LuCuO3 (space group P6122), (11-21) surface
functional: r2SCAN+U
remark: may be polar
surface energy γ: 1.15 J/m²

BiGaZr5 (space group Pnma, no. 62)
functional: DFT (r2SCAN)
total magnetic moment per atom: 0.00 Bohr magnetons per atom

Ti11BeO20 (space group P-1, no. 2)
functional: r2SCAN+U
modulus of elasticity in shear: 80 GPa
Young's modulus: 207 GPa

MgSb2S4 (space group Pnma, no. 62)
functional: r2SCAN+rVV10
modulus of elasticity in shear: 23 GPa
Young's modulus: 57 GPa

Co6B (space group P2/c, no. 13)
functional: DFT (r2SCAN)
density ρ: 8.71 g cm⁻³
decomposition energy (negative if stable): 38 meV per atom
cohesive energy: 4.98 eV per atom
DOS at EF: 0.64 per eV per atom

IrMg3O6 (space group R-3, no. 148)
functional: DFT (r2SCAN)
E_form: -2.07 eV per atom

GaIrAg2 (space group P2/m, no. 10)
functional: DFT (r2SCAN)
E_form: -0.14 eV per atom

Ag5Nb3 (space group P-1, no. 2)
functional: DFT (r2SCAN)
E_form: 0.01 eV per atom